Calculated properties

Al-terminated γ-TiAl(110) with one Al atom replaced by I at a depth of 5.5 Å, indices of the four-atom cell by BEEF-vdW on rescaled rev-vdW-DF2 geometries (remark: the same calculation in rev-vdW-DF2 missed its lab check on pure metals) => ΔE for host + HI(g) → host with I replacing one Al + ½ H2(g) + Al(s) 2.64 eV
wurtzite GaN with In on 4.17% of the cation sites, stress-free, one quasi-random Ga46In2N48 cell by HSE06 (remark: not checked against measurements) => longitudinal wave velocity along the c axis at constant electric displacement 8.03 km s⁻¹
Co/Si-terminated CoSi(100) with adsorbed Co(CH2CHCH2)(CO)2 by optB88-vdW//rev-vdW-DF2 (remark: the same calculation in rev-vdW-DF2 missed its lab check) => formation energy w.r.t. Co(s) + CH4(g) + H2O(g) + H2(g) 4.28 eV
Si0.5Ge0.5(100)-2×1 with one H saturating the dangling bond of each dimer atom, etch step (*GeH)(*Si)2SiH + HCl(g) → (*GeH)(*Si)SiHCl + *SiH (HCl breaking the Si-Si back bond), at the Si that starts bonded to H at 1.49, Si at 2.35, Si at 2.36 and Ge at 2.46 Å, whose 2.36 Å bond breaks, 1.22 nm² cell by HSE06-D3(BJ)//r²SCAN+rVV10 with a ωB97M-V cluster correction (remark: not checked against measurements; one random arrangement of the alloy) => reactant adsorption energy (negative if bound) -0.19 eV, E_rxn (product minus isolated reactants) -0.40 eV
electron ionization of gaseous AsS with loss of a neutral sulfur atom to leave As⁺ + 2e⁻ by r²SCAN-D4//ωB97X-D3(BJ) (remark: not checked against measurements; an atom's spin-orbit lowering may be too small) => minimum energy thermochemically required for the reaction at 0 K 14.08 eV
the Si adatom on Si-terminated fluorite NiSi2(111), ideal cut, lowest-energy termination by RPBE (remark: the same calculation in r2SCAN missed its lab check on pure metals' adatoms; this ideal face wouldn't be stable in equilibrium) => energy barrier to migration 1.04 eV
hexagonal La2O3 (P-3m1, no. 164), vanadium atom occupying a La lattice site, in its lowest form at each charge by DD-r²SCAN (remark: not checked against measurements) => lowest eigenvalue of the elastic dipole tensor in charge state +2, with the Fermi level at the VBM (positive for lattice expansion) -5.1 eV, second-largest principal value of the elastic dipole tensor Pij at q = +2 with the Fermi level at the valence band edge (positive sign for expansion) -5.1 eV, highest elastic dipole principal value for the defect with charge +2, Fermi level at the top of the valence band (expansion positive) 8.3 eV
Σ21 (111) twist grain boundary in fcc Al by RPBE (remark: not checked against measurements) => W_sep 1.25 J/m2
SiH2(NHtBu)2 adsorbed on α-cristobalite SiO2(101) with 2.4 OSiMe3 and 2.4 OH per nm², coverage 0.61 per nm², intact by r²SCAN+rVV10 (remark: distant slab atoms move, so it may depend on the cell's size; one of several forms of this termination) => shortest nonbonded distance from Si of the adsorbed species to H of the substrate surface 2.94 angstrom
fluorinated rutile-type TiO2(110) with 5.2 F/nm² in on-top sites and 5.2 F/nm² in bridge sites by r²SCAN ΔSCF on r²SCAN+rVV10 geometries (remark: its lab check passed, but had no case like this; one of several forms of this termination; the surface is metastable, as it has a lower form; its calibration, in a metal, may not carry over) => BE(Ti 2p3/2) relative to E_vac for interior atoms ~5 Å beneath the surface (single-line experimental calibration) 465.08 eV
AlN (P63mc), ordered alloy with Ga on 1 of 4 Al sites, wurtzite structure, neutral Al3GaN4 cell of symmetry P3m1, Ga fills whole (0001) planes, in shear on (10-10) along [-12-10], other stresses relaxed by r2SCAN => length of the most stretched Al–N bond at 17.5% shear strain 1.935 angstrom, length of the most stretched Al–N bond at 21% shear strain 1.941 angstrom, length of the most stretched Al–N bond at 24.5% shear strain 1.946 angstrom, length of the most stretched Al–N bond at 26.2% shear strain 1.947 angstrom, length of the most stretched Al–N bond at 28% shear strain 1.949 angstrom
the reaction AlH2* → AlH* + H* on W(110) by RPBE//rev-vdW-DF2 => forward activation barrier from the adsorbed reactant 0.09 eV
Ru(0001) with a quarter monolayer of atomic oxygen adsorbed at hcp hollows in a (2×2) arrangement, C atom (bonded to 3 H and N; one of 2 alike) of intact adsorbed SiMe3(NMe2), coverage 0.99 per nm² by r²SCAN on r²SCAN+rVV10 geometries => ground-state Bader charge of C 0.29 e, q_Bader(C) with the core hole (hole charge included) -0.80 e, screening electrons gained by the adsorbate with the core hole (Bader count, which overstates charge transfer) 0.34, CLS_max − CLS_min for C 1s over like atoms (initial state) 0.15 eV
gaseous SiH2FCl, name: chlorofluorosilane by CCSD(T)//ωB97X-D3(BJ) (remark: not checked against measurements; the ion is at best metastable) => anion vertical detachment energy 2.22 eV
SiO2/Si(001) system with nitrogen incorporation, Si atom (bonded to 3 Si at 2.37 to 2.41 Å; 0.0 Å from the defect's centre; 1.0 Å into the Si from the interface) at a Si dangling bond (backed by three Si) (charge -1; 1.0 Å into the Si from the interface) in a stack by HSE06 ΔSCF (remark: atoms' shifts narrowly missed their lab check; one small model of the interface; the frozen core made Si's shifts 12% too large in test molecules) => Si 2p XPS chemical shift from the mean binding energy inside the defect-free silicon -1.40 eV
fluorinated β-Ga2O3(010) with 11.6 F/nm², ligand transfer F* + HBr → Br* + HF, which hands Br to a top Ga atom (originally bonded to 3 F and 2 O), 1.37 nm² cell by HSE06-D3(BJ)//r²SCAN+rVV10 (remark: not checked against measurements; the surface is metastable, as it has a lower form) => adsorption energy before reaction (negative if bound) -0.67 eV, overall reaction energy, separated reactants to separated products -0.79 eV, energy of the adsorbed product state with respect to the separated reactants -1.68 eV, desorption energy of the gaseous reaction product 0.89 eV
β-Si3N4, Vac_N defect, charge -2, spin 1/2, on the N site with 3 Si at a mean 1.74 Å, about Cs symmetry, nucleus: Si with 3 N at 1.83 to 1.91 Å and 2 Si at 2.47 Å, with the most spin by HSE06 (remark: the isotropic part lacks core polarization) => isotropic ²⁹Si hyperfine parameter A_iso -541 MHz, A_dip(²⁹Si) (A∥ = A_iso + 2A_dip) -16.9 MHz
elementary step MoF5* + SiI3* → MoF4* + SiFI3* on Si-terminated tetragonal MoSi2(112) by rev-vdW-DF2 (remark: this method missed its lab check; only an estimate, as no saddle converged) => E_act vs. separately adsorbed reactants 2.64 eV
scission of the Si-N bond of Si(NH2)(OH)2-N(SiH3)2 (a Si3N4 model cluster) by OH⁻ in aqueous solution, 3 further explicit waters, etchant at 1 mol/L, associative path by PBE0-D3(BJ)/SMD//B3LYP-D4 (remark: this method missed its lab check; in ωB97M-V/SMD it lies below a neighboring minimum, so is no barrier from that side) => Gibbs free energy of TS3 (H transfer) relative to the separated reactants at 25 °C 19.0 kJ/mol
gaseous Ru(C7H7O)(C5H5) (C7H7O has SMILES CC([O-])=C1C=CC=C1), from the crystal with space group P21/c, 4 formula units per primitive cell by rev-vdW-DF2 => dipole moment μ 3.69 D, d_avg(Ru–C) 2.184 angstrom
Al2O3, lattice O atom given an initial recoil energy, corundum structure, bonded to 4 Al, 190-atom cell at 0 K, kicked about 3° off the line of one of its bonds, away from that neighbour, 45° from pointing at a bonded neighbour, 60° from the c axis, on a line that passes 1.0 Å from the O atom 4.5 Å ahead by r²SCAN molecular dynamics => peak displacement of the struck atom (35.7 eV recoil) 5.26 angstrom
otherwise H-covered Si(001)-2×1, reaction SnH2* → Sn* + H2(g) (elimination from an adsorbed fragment; the group's H leaves with one of its own H atoms) bridging neighbouring atoms of two dimers in one row (Si and Si), 2.36 nm² cell by HSE06-D3(BJ)//r²SCAN+rVV10 with a ωB97M-V cluster correction (remark: not checked against measurements) => reaction energy to the separated products 0.31 eV, reaction energy (to the adsorbed products, before desorption) 0.54 eV
amorphous In-Ga oxide (In:Ga = 1:1), O atom (neighbours Ga at 1.83 Å (which has 5 O), In at 2.05 Å (5 O), In at 2.12 Å (5 O)), defect-free, quenched sample 4 by HSE06 ΔSCF on r²SCAN geometries (remark: not checked against measurements; a learned potential made the glass) => ΔEB(O 1s) with respect to the pristine-film O average -0.32 eV
vapor-phase CuCl(N2) splitting into neutral CuCl and N2 fragments by r²SCAN-D4//ωB97X-D3(BJ) (remark: not checked against measurements) => bond cleavage energy at 0 K 1.45 eV
diamond (C), Hg_C defect, net spin 3 μB at charge +1 and 2 μB at charge 0 by r2SCAN (remark: the spin is unsure; such values missed their lab check) => PL band width W(0 K) for hole capture by the 0 state 0.19 eV
LuMo6S8 (R-3, no. 148), r2SCAN structure by HSE06 => average Fermi velocity 2.31 ×10⁵ m/s
HfZrO4 (P-1), Br on O's site, an ordered alloy, on the 2i site with 1 Hf + 2 Zr + 1 O neighbours at a mean 2.20 Å by HSE06 => closest bromine–hafnium distance, charge state +1 2.49 angstrom, magnitude of the Br displacement from its lattice site for defect charge +1 0.81 angstrom, closest bromine–zirconium distance, charge state 0 2.49 angstrom, magnitude of the Br displacement from its lattice site for defect charge 0 0.84 angstrom
O at the Σ13 (510) symmetric tilt grain boundary about [001] in bcc Mo, one solute atom per 0.76 nm² by PBEsol (remark: only its sign in r2SCAN was checked against measurements) => solute-induced change in the work of separation per solute atom in the Rice-Wang model, solute staying where cleavage leaves it (negative = embrittling) -1.12 eV
Langmuir–Hinshelwood reaction between Mo(NH2)Br2* and H* giving Mo(NH2)Br* and HBr* on Mo/N-terminated beta-Mo2N(001) by r²SCAN+rVV10//rev-vdW-DF2 (remark: the same calculation in rev-vdW-DF2 missed its lab check; close to its periodic image, so may depend on the cell's size; no saddle, and the path may rise further) => activation energy along the proposed path, from separately adsorbed reactants 2.38 eV
RuAl6 (Cmcm, no. 63), r2SCAN structure, axes b < a < c by r²SCAN + Boltzmann transport with a constant mean free path (remark: this method missed its lab check; a component's sign depends on the scattering that is assumed; the bands' parts of the mean Hall coefficient nearly cancel, so unequal scattering could change even its sign; so anisotropic that a polycrystal's value can lie far from the mean) => 295 K ordinary Hall coeff. (low field, B along a, − for electrons, + for holes) -0.992 ×10⁻¹⁰ m³/C, ordinary Hall coefficient R0 at 295 K in a weak field parallel to b (negative for electron-like carriers) -2.50 ×10⁻¹⁰ m³/C, low-field ordinary RH (295 K, H ∥ c) 12.1 ×10⁻¹⁰ m³/C, orientation-averaged normal Hall coefficient at 295 K (low field, negative for n-type conduction) 2.85 ×10⁻¹⁰ m³/C
anatase TiO2 with 2 Sc for Ti and 1 O vacancy in 12 formula units, lowest arrangement found, stress-free, space group P1, the ideal anatase cell's axes a ≤ b by LDA (remark: the same calculation in PBEsol on the r2SCAN+rVV10 structure missed its lab check) => optical dielectric constant along the a axis 6.04, electronic dielectric constant ε∞ along b 5.54, ε^∞_cc 5.54
fluorinated silicate glass (SiOF) containing 7 at.% F (Si36F8O68 cell), reaction Si-F + H2O → Si-OH + HF of one molecule with one Si-F bond, at one 1.58 Å bond picked as typical, with the attacked Si bonded to F at 1.58, O at 1.60, O at 1.61 and O at 1.61 Å, and the leaving F to 1 Si by PBE0-D3(BJ) on r²SCAN+rVV10 geometries (remark: the same calculation in r2SCAN+rVV10 missed its lab check on reaction energies; the glass is a bond-switching model) => net reaction energy (zero at infinitely separated molecule and glass, byproduct evolved as free gas, exothermic negative) 0.26 eV